{"formula": "HfSnGe4Si2O16", "sg": "C2/m", "xc": "mBJ", "hole mass (harmonic mean over directions) [m_e]": 1.797}
{"formula": "TlLaAsCl", "sg": "R3m", "xc": "PBEsol", "hole mass (harmonic mean over directions) [m_e]": 0.794}
{"formula": "AlGa2As3", "sg": "I-4m2", "case": "on the lattice of AlGa2P3", "xc": "PBEsol", "hole mass (harmonic mean over directions) [m_e]": 0.187}
{"formula": "KNaTa2O6", "sg": "P4/mmm", "xc": "r2SCAN", "remark": "doubtful", "hole mass (harmonic mean over directions) [m_e]": 1.529}
{"formula": "GaSe", "case": "sheet", "xc": "r2SCAN", "hole mass (harmonic mean over directions) [m_e]": 2.822}
{"formula": "CsBa2PI2", "sg": "P-6m2", "case": "[0001], [11-20] shear strain component = +2.25%", "xc": "optB86b-vdW", "hole mass (harmonic mean over directions) [m_e]": 2.207}
{"formula": "ZnH2O2", "case": "sheet", "xc": "MS2", "remark": "doubtful", "hole mass (harmonic mean over directions) [m_e]": 1.274}
{"formula": "InGaO3", "sg": "P63/mmc", "xc": "r2SCAN", "hole mass (harmonic mean over directions) [m_e]": 1.599}
{"formula": "ordered Al0.8Ga0.2N", "sg": "R3m", "case": "under biaxial strain of +1.6% in the (0001) plane, other dimensions fixed", "xc": "PBEsol", "hole mass (harmonic mean over directions) [m_e]": 0.683, "energy relative to the unstrained cell [meV/atom]": 8.264, "mean in-plane stress, positive in tension [GPa]": 7.681}
{"formula": "wurtzite AlP", "sg": "P63mc", "xc": "LAK", "hole mass (harmonic mean over directions) [m_e]": 0.477}
{"formula": "cubic perovskite lead metastannate", "xc": "r2SCAN", "remark": "doubtful", "hole mass (harmonic mean over directions) [m_e]": 1.432}
{"formula": "CsTlPtCl3Br3", "sg": "R3m", "xc": "LDA", "remark": "doubtful", "hole mass (harmonic mean over directions) [m_e]": 1.083}